Calculated properties

Calculations on CaPb in P4/mmm (after r2SCAN structural relaxation) with GGA-PBEsol (remark: the lattice has imaginary phonons at 295 K in one or more functionals) yield a mean Fermi velocity of 11.3 ×10⁵ m/s.
With binary-encounter-Bethe (BEB) theory on Hartree-Fock orbitals with an ωB97M-V threshold, we obtain for gaseous RuF2(OH) (name: difluoro(hydroxo)ruthenium) (remark: not checked against measurements; Hartree-Fock's electronic state may differ from DFT's) a total electron-impact ionization cross section at 12 eV of 0.115 Å², a total electron-impact ionization cross section at 15 eV of 0.405 Å², a total electron-impact ionization cross section at 20 eV of 1.54 Å², a total electron-impact ionization cross section at 30 eV of 4.01 Å², a total electron-impact ionization cross section at 50 eV of 6.50 Å² and a total electron-impact ionization cross section at 70 eV of 7.49 Å².
With HSE06, we obtain for chromium on the hafnium site (Cr_Hf) in monoclinic HfO2 (spin magnetic moments of 3 and 4 μB in charge states -1 and -2, respectively) a transition level above valence band (-1/-2) of 4.56 eV and a transition level below conduction band (-1/-2) of 1.16 eV.
With PBE0-D3(BJ)/SMD//B3LYP-D4 with no outer waters, we obtain for the aqueous equilibrium [Co(H2O)6]³⁺ + HPO4²⁻ ⇌ [Co(HPO4)(H2O)5]⁺ + H2O (ligand, in any protonation state: phosphate) (remark: the same calculation in ωB97M-V/SMD missed its lab check; the method's mean absolute error on like measurements is 8.8 log units) a log10 of the binding constant at 25 °C of 28.2.
Calculations on CNH adsorbed on Si-terminated Mo5Si3(110) with rev-vdW-DF2 yield a shortest bond from adsorbate C to surface Mo of 1.95 Å, a shortest bond from adsorbate N to surface Mo of 2.27 Å, a C-N bond length within the adsorbate of 1.26 Å and a N-H bond length within the adsorbate of 1.02 Å.
With r²SCAN, we obtain for an O atom (bonded to 3 In and 1 Zn; to 3 In without the defect; 2.72 Å from the defect) at an O vacancy holding one H (charge -1; as H on metal; the missing O was bonded to 3 In; nearest metals In at 1.9 Å, In at 2.2 Å, In at 2.4 Å, In at 2.5 Å and Ga at 3.6 Å) in non-crystalline In–Ga–Zn oxide with [In]:[Ga]:[Zn] = 5:1:6 (remark: not checked against measurements; a learned potential made the glass; it may ionize in a larger cell; metals trap two of the electrons, and in HSE06 such forms are almost never as stable as charge +1; includes a lasting rearrangement of the glass; without the cell's charged background, about 0.2 eV higher per unit of positive charge; with the core hole its sign may differ) an initial-state O 1s binding-energy shift (relative to its element's mean in the defect-free film) of -0.53 eV and an initial-state O 1s binding-energy shift (relative to the same atom without the defect) of -0.19 eV.
Calculations on a neutral Co atom interacting with a neutral La atom in vacuum (pair potential normalized to the Coulomb repulsion of the bare nuclei, lowest electronic state obtained) with scalar-relativistic r2SCAN (remark: not checked against measurements; r2SCAN's free Co atom has a configuration that isn't the lowest in CCSD(T); r2SCAN's free La atom has a configuration that isn't the lowest in CCSD(T)) yield a screening function (1 Å apart) of 0.00598, a screening function (1.1 Å apart) of 0.00382, a screening function (1.2 Å apart) of 0.00240, a screening function (1.3 Å apart) of 0.00144, a screening function (1.4 Å apart) of 0.000790 and a screening function (1.5 Å apart) of 0.000343.
With RPBE//rev-vdW-DF2, we obtain for CH3C(CH)NCCH2 adsorbed on Si-terminated CoSi2(111) (remark: the same calculation in rev-vdW-DF2 missed its lab check) a formation energy (against CH4(g), NH3(g) and H2(g)) of 7.29 eV.